Simulation summary

[r²SCAN + spin-orbit coupling] MgCdSn2P4 [I-4], holes: Seebeck coefficient at 600 K (doping 1e+18 per cm³) = 652 μV/K, Seebeck coefficient at 600 K (doping 1e+19 per cm³) = 454 μV/K, Seebeck coefficient at 600 K (doping 1e+20 per cm³) = 265 μV/K, Seebeck coefficient at 600 K (doping 1e+21 per cm³) = 106 μV/K
[HSE06 + spin-orbit coupling] Ag2CdSiS4 [Pmn21], electrons: Seebeck coefficient at 600 K (doping 1e+18 per cm³) = -396 μV/K, Seebeck coefficient at 600 K (doping 1e+19 per cm³) = -206 μV/K, Seebeck coefficient at 600 K (doping 1e+20 per cm³) = -68 μV/K